formula & symmetry & system & method & remark & result \\
\hline
ordered Hf0.5Zr0.5O2 & Pc, monoclinic & aluminum–nitrogen complex (Al(Hf)–N(O)), ordered alloy, lowest-energy configuration for each charge state & r2SCAN & the supercell may bias an open shell's anisotropy; not checked against measurements & slope of the formation energy with tensile biaxial strain in the (001) plane (charge +3, Fermi level at the valence band top) -84 meV/%; slope of the formation energy with tensile strain under uniaxial stress along [100] (charge +3, Fermi level at the valence band top) -66 meV/% \\
IGZO (InGaZnO4) & P2/m, monoclinic & nitrogen interstitial defect, ordered cation arrangement, most stable geometry at each charge q & DD-r²SCAN & the supercell may bias an open shell's anisotropy; not checked against measurements & slope of the formation energy with tensile biaxial strain in the (001) plane (charge 0) -29 meV/%; slope of the formation energy with tensile strain under uniaxial stress along [100] (charge 0) -31 meV/% \\
β-silicon nitride & P6_3/m, hexagonal & technetium substitutional on silicon, ground-state structure at each charge state q & HSE06 & the supercell may bias an open shell's anisotropy; not checked against measurements & slope of the formation energy with tensile biaxial strain in the (001) plane (charge +1, Fermi level at the valence band top) -128 meV/%; slope of the formation energy with tensile strain under uniaxial stress along [100] (charge +1, Fermi level at the valence band top, minimum over orientations) -88 meV/%; slope of the formation energy with tensile strain under uniaxial stress along [100] (charge +1, Fermi level at the valence band top, maximum over orientations) 6 meV/% \\
monoclinic HfO2 & P21/c & N on O's site next to a vacancy of O, in its lowest form at each charge & HSE06 & the supercell may bias an open shell's anisotropy; not checked against measurements & slope of the formation energy with tensile biaxial strain in the (001) plane (charge 0) 5 meV/%; slope of the formation energy with tensile strain under uniaxial stress along [100] (charge 0) -6 meV/% \\
monoclinic gallium(III) oxide & - & tungsten substitutional on gallium, ground-state structure at each charge state q & r2SCAN & the supercell may bias an open shell's anisotropy; not checked against measurements & slope of the formation energy with tensile biaxial strain in the (001) plane (charge +2, Fermi level at the valence band top) -71 meV/%; slope of the formation energy with tensile strain under uniaxial stress along [100] (charge +2, Fermi level at the valence band top) 23 meV/% \\
monoclinic ZrO2 & P21/c & C on O's site next to a vacancy of O, in its lowest form at each charge & HSE06 & the supercell may bias an open shell's anisotropy; not checked against measurements & slope of the formation energy with tensile biaxial strain in the (001) plane (charge -1, Fermi level at the valence band top) -97 meV/%; slope of the formation energy with tensile strain under uniaxial stress along [100] (charge -1, Fermi level at the valence band top) -66 meV/% \\
MgO & Fm-3m & Zn on Mg's site, in its lowest form at each charge & HSE06 & the supercell may bias an open shell's anisotropy; not checked against measurements & slope of the formation energy with tensile biaxial strain in the (001) plane (charge +1, Fermi level at the valence band top, minimum over orientations) -33 meV/%; slope of the formation energy with tensile biaxial strain in the (001) plane (charge +1, Fermi level at the valence band top, maximum over orientations) 15 meV/%; slope of the formation energy with tensile strain under uniaxial stress along [110] (charge +1, Fermi level at the valence band top, minimum over orientations) -16 meV/%; slope of the formation energy with tensile strain under uniaxial stress along [110] (charge +1, Fermi level at the valence band top, maximum over orientations) 7 meV/% \\
bixbyite indium(III) oxide & - & ruthenium substitutional on indium, ground-state structure at each charge state q & DD-r²SCAN & the supercell may bias an open shell's anisotropy; not checked against measurements & slope of the formation energy with tensile biaxial strain in the (001) plane (charge +2, Fermi level at the valence band top) 48 meV/%; slope of the formation energy with tensile strain under uniaxial stress along [110] (charge +2, Fermi level at the valence band top, minimum over orientations) -3 meV/%; slope of the formation energy with tensile strain under uniaxial stress along [110] (charge +2, Fermi level at the valence band top, maximum over orientations) 36 meV/% \\
rutile stannic oxide & - & nitrogen–nitrogen complex (N(O)–N(O)), ground-state structure at each charge state q & DD-r²SCAN & the supercell may bias an open shell's anisotropy; not checked against measurements & slope of the formation energy with tensile biaxial strain in the (001) plane (charge 0) -107 meV/%; slope of the formation energy with tensile strain under uniaxial stress along [100] (charge 0, minimum over orientations) -25 meV/%; slope of the formation energy with tensile strain under uniaxial stress along [100] (charge 0, maximum over orientations) -18 meV/% \\
cubic Y2O3 & Ia-3 & N on O's site next to interstitial H, in its lowest form at each charge & DD-r²SCAN & the pair may not be bound; the supercell may bias an open shell's anisotropy; not checked against measurements & slope of the formation energy with tensile biaxial strain in the (001) plane (charge +3, Fermi level at the valence band top, minimum over orientations) -182 meV/%; slope of the formation energy with tensile biaxial strain in the (001) plane (charge +3, Fermi level at the valence band top, maximum over orientations) 2 meV/%; slope of the formation energy with tensile strain under uniaxial stress along [110] (charge +3, Fermi level at the valence band top, minimum over orientations) -87 meV/%; slope of the formation energy with tensile strain under uniaxial stress along [110] (charge +3, Fermi level at the valence band top, maximum over orientations) 23 meV/% \\
α-quartz silicon dioxide & - & boron–fluorine complex (B(Si)–F(i)), ground-state structure at each charge state q & HSE06 & the supercell may bias an open shell's anisotropy; not checked against measurements & slope of the formation energy with tensile biaxial strain in the (001) plane (charge -1, Fermi level at the valence band top) -15 meV/%; slope of the formation energy with tensile strain under uniaxial stress along [100] (charge -1, Fermi level at the valence band top, minimum over orientations) -23 meV/%; slope of the formation energy with tensile strain under uniaxial stress along [100] (charge -1, Fermi level at the valence band top, maximum over orientations) 3 meV/% \\
A-lanthana & - & yttrium substitutional on lanthanum, ground-state structure at each charge state q & r2SCAN & the supercell may bias an open shell's anisotropy; not checked against measurements & slope of the formation energy with tensile biaxial strain in the (001) plane (charge -1, Fermi level at the valence band top) -19 meV/%; slope of the formation energy with tensile strain under uniaxial stress along [100] (charge -1, Fermi level at the valence band top, minimum over orientations) -11 meV/%; slope of the formation energy with tensile strain under uniaxial stress along [100] (charge -1, Fermi level at the valence band top, maximum over orientations) 0 meV/% \\
sapphire (aluminum oxide) & - & manganese substitutional on aluminum, ground-state structure at each charge state q & r2SCAN & the supercell may bias an open shell's anisotropy; not checked against measurements & slope of the formation energy with tensile biaxial strain in the (001) plane (charge -1, Fermi level at the valence band top) -313 meV/%; slope of the formation energy with tensile strain under uniaxial stress along [100] (charge -1, Fermi level at the valence band top) -110 meV/% \\
cubic Sc2O3 & Ia-3 & vacancy of O next to a vacancy of O, in its lowest form at each charge & HSE06 & the supercell may bias an open shell's anisotropy; not checked against measurements & slope of the formation energy with tensile biaxial strain in the (001) plane (charge -1, Fermi level at the valence band top, minimum over orientations) -34 meV/%; slope of the formation energy with tensile biaxial strain in the (001) plane (charge -1, Fermi level at the valence band top, maximum over orientations) 1 meV/%; slope of the formation energy with tensile strain under uniaxial stress along [110] (charge -1, Fermi level at the valence band top, minimum over orientations) -36 meV/%; slope of the formation energy with tensile strain under uniaxial stress along [110] (charge -1, Fermi level at the valence band top, maximum over orientations) 16 meV/% \\